According to DFT (r2SCAN), an H atom (neighbours Zn at 1.75 Å (which has 3 O), Zn at 1.76 Å (3 O), In at 2.33 Å (6 O); nearest O at 2.69 and 2.70 Å) at an O vacancy holding one H (charge 0; as H on metal; the missing O was bonded to 1 In and 3 Zn; nearest metals Zn at 1.8 Å, Zn at 1.9 Å, In at 2.1 Å, Zn at 2.3 Å and Zn at 3.4 Å) in a-InGaZnO$_{4}$ (low density, 4.75 g/cc) (remark: not checked against measurements; a learned potential made the glass; this form is never the stable one in HSE06) has an isotropic ¹H HFCC of 11.9 MHz, a ¹H hyperfine interaction along the principal axis of weakest coupling of 10.9 MHz, an A$_{mid}$(¹H) (hyperfine principal value of intermediate magnitude) of 11.3 MHz and a principal hyperfine parameter A$_{ii}$ of ¹H (largest in magnitude) of 13.4 MHz. According to optB88-vdW//rev-vdW-DF2, the elementary reaction Ir(acac)3(ads) + O(ads) → Ir(CH$_{3}$C(O)CHC(CH$_{2}$)O)(acac)2(ads) + OH(ads) on the Ir(100) surface (acac: acetylacetonate) (remark: the same calculation in rev-vdW-DF2 missed its lab check; the barrier may be too low, as DFT didn't follow the whole path) has an E$_{act}$ vs. separately adsorbed reactants of 0.80 eV. According to r2SCAN+rVV10//rev-vdW-DF2, the reaction Mo(N(CH3)2)2* → Mo(CH3NCH2)(N(CH3)2)* + H* on Mo/Si-terminated tetragonal MoSi2(110) (remark: the same calculation in rev-vdW-DF2 missed its lab check; the barrier may be too low, as DFT didn't follow the whole path) has a reaction barrier measured from the adsorbed reactant of 0.65 eV. According to harmonic transition-state theory on RPBE//rev-vdW-DF2, the reaction Ru(dmbd)(CO)3* → Ru(CH3C(CH2)C(CH2)CH2)(CO)3* + H* on Al-terminated RuAl(100) precovered with 1.2 dmbd per nm² (1.61 nm² cell, dmbd: 2,3-dimethylbutadiene) (remark: the barrier may be far too high, as the path may not begin at the reactant's lowest pose; any barrier to entering the layer is left out; may be too fast, as any rise to the separated fragments isn't counted) has a common logarithm of the reaction probability per surface collision from the gas phase at 300 °C, layer blocking not included of -24.4. According to PBEsol on HSE06 geometries, the Nb$_{Zr}$ defect in m-zirconia (charge -1, spin 1, about C1 symmetry, nucleus: Zr with 7 O at 2.05 to 2.29 Å, 3.43 Å from the atom with the most spin) has a net unpaired spin inside the atomic Voronoi polyhedron of 0.027 electrons. At the rev-vdW-DF2 level, Al–Cl bond scission in AlCl* to give Al* and Cl* on Al-terminated Ni$_{2}$Al$_{3}$(10$\bar{1}$1) (remark: this method puts whole depositions too far uphill) shows a reaction energy with each species adsorbed separately of -0.33 eV. At the optB88-vdW//rev-vdW-DF2 level, the surface reaction SiHCl$_{3}$_ad → SiCl$_{3}$_ad + H_ad on Si-terminated Mo$_{3}$Si(110) in the presence of 11.8 coadsorbed N per nm² (surface cell area 1.35 nm²) (remark: the same calculation in rev-vdW-DF2 missed its lab check on clean surfaces' barriers; the layer has a lower arrangement that the search missed; the surface itself rearranges; counts from the reactant's rearranged layer; may include a further rebuilding of the surface) shows an E$_{a}$,app (from the gas-phase reactant) of -0.04 eV. At the HSE06 on r2SCAN+rVV10 geometries level, cubic zinc-blende Al$_{0.67}$Sc$_{0.33}$N with 8.33% of the cations substituted by Zn and 8.33% by Si (fully relaxed Al$_{24}$Sc$_{16}$Si$_{4}$Zn$_{4}$N$_{48}$ supercell, one special quasi-random structure) (remark: not checked against measurements) shows a valence band offset relative to the wurtzite phase (anion-aligned) of 0.09 eV and a ΔCBM vs. wurtzite, anion alignment of -0.50 eV. At the harmonic transition-state theory on r2SCAN+rVV10//rev-vdW-DF2 level, the reaction AlH3(N(CH3)3)* → AlH3* + N(CH3)3* on Al-terminated θ-CuAl2(001) precovered with 2.2 Me-amd per nm² (1.83 nm² cell, Me-amd: N,N'-dimethylacetamidinate) (remark: the same calculation in rev-vdW-DF2 missed its lab check on clean surfaces' barriers; the layer has a lower arrangement that the search missed; the layer rearranges into a higher form than its reference, and a lower one may exist; no saddle, and the path may rise further; may be too fast, as any rise to the separated fragments isn't counted) shows a log10(k$_{f}$/s⁻¹) at 200 °C of 3.3, a log10(k$_{f}$/s⁻¹) at 300 °C of 5.0, a log10(k$_{f}$/s⁻¹) at 400 °C of 6.2 and a common logarithm of the reaction probability per surface collision from the gas phase at 300 °C, layer blocking not included of -2.0. At the transition-state theory on PBEsol level, a single Ni atom adsorbed at an A-type, square-microfaceted step of Pt(111) (remark: the same calculation in r2SCAN+rVV10 missed its lab check on barriers) shows a hop-over (roll-over) step-descent rate per path at 25 °C of 21000 s⁻¹, a hop-over (roll-over) step-descent rate per path at 100 °C of 940000 s⁻¹, a hop-over (roll-over) step-descent rate per path at 250 °C of 6.9e+07 s⁻¹ and a hop-over (roll-over) step-descent rate per path at 400 °C of 7.5e+08 s⁻¹. According to ωB97M-V/C-PCM//B3LYP-D4, Si-Ge bond oxidation by H$_{2}$O$_{2}$ + HCl in water (SiGe, cluster model Si(OH)$_{3}$-GeH$_{3}$) (3 more explicit waters, c(etchant) = 1 mol/L, etchant preassembled, oxidation in multiple steps) (remark: this method missed its lab check) has a relative Gibbs energy of the pre-reactive complex (25 °C, separated reactants as zero) of 11.8 kJ/mol, a ΔG(separated reactants → TS1) for Si-O formation with 2 H transfers at 25 °C of 58.7 kJ/mol, a G$_{rel}$ of the intermediate (adduct, 25 °C, separated reactants as reference) of 50.9 kJ/mol, a ΔG‡ of TS2 measured from the separated reactants at 25 °C (Ge–O formation with Si–Ge and O–O scission and H transfer) of 87.4 kJ/mol and a Gibbs free energy of the product complex relative to the separated reactants at 25 °C of -465.8 kJ/mol. At the LAK on r2SCAN geometries level, an H atom (neighbours Zn at 1.61 Å (which has 3 O), Zn at 2.12 Å (5 O), In at 2.26 Å (5 O); nearest O at 2.52 and 2.61 Å) at an O vacancy with one H 2.1 Å away (charge -1; as H on metal; the missing O was bonded to 2 Ga and 1 Zn; the metals nearest to the vacant site are Ga at 1.6 Å, Zn at 1.9 Å, Ga at 1.9 Å, Ga at 2.7 Å and Zn at 3.4 Å) in amorphous 2:1:1 indium-gallium-zinc oxide (remark: such values missed their lab check, which had only other elements; a learned potential made the glass; it may ionize in a larger cell; metals trap two of the electrons, and in HSE06 such forms are almost never as stable as charge +1) shows a C_Q (e²qQ/h) of ²H of 0.048 MHz and an EFG asymmetry parameter η of 0.44. According to RPBE, N diffusion along the coincidence interface of Ru(0001) with TiN(001) (matched at 16:11 surface cells, rotated by 4.3°, TiN strained by 3.1% and -0.2%) (remark: the same calculation in r2SCAN missed its lab check; an idealized interface) has an activation energy for diffusion along [2$\bar{1}$$\bar{1}$0] (including any defect formation energy) of 1.29 eV, an activation energy for diffusion along [01$\bar{1}$0] (including any defect formation energy) of 1.29 eV, a minimum activation energy over directions, referenced to bulk diffusion of 0.42 eV and an E$_{a}$,gb(min) − E$_{a}$,bulk + ΔE$_{seg}$ of -0.81 eV. Measurements on W (Im-3m) find a mean surface energy of 2.9 J/m². According to RPBE on rescaled PBEsol geometries, the (322) surface of W [Im-3m] (unreconstructed, vicinal to (211)) (remark: not checked against measurements) has a specific surface energy of 3.41 J/m^2. According to hybrid DFT (HSE06), interstitial Mn in cubic BAs [F-43m] (with the pure elements as reservoirs) (remark: a lower state may be missing; a hybrid suits this metal reservoir poorly; not checked against measurements) has a formation energy (E$_{F}$ = E$_{g}$/2) of 3.54 eV, a lowest-formation-energy charge state at midgap of 1 e, a ΔE$_{f}$(q = +2) with the Fermi energy at the VBM of 2.34 eV, a ΔE$_{f}$(q = +1) with the Fermi energy at the VBM of 2.62 eV, a ΔE$_{f}$(q = 0) with the Fermi energy at the VBM of 3.66 eV and a ΔE$_{f}$(q = -1) with the Fermi energy at the VBM of 5.45 eV. At the rev-vdW-DF2 level, solid Sn(C8H16NS2)2(C6H5)2 (C8H16NS2 has SMILES CCCCCCN(C)C(=S)[S-], C6H5 has SMILES [c-]1ccccc1) (crystal of discrete molecules packed in C2/c, 6 f.u. in the primitive cell) shows an average Sn–S bond length of 2.557 Å, an average Sn–C bond length of 2.153 Å, a shortest intermolecular C···H distance of 2.56 Å, a shortest intermolecular S···H distance of 2.71 Å and a smallest intermolecular H–H separation of 2.16 Å.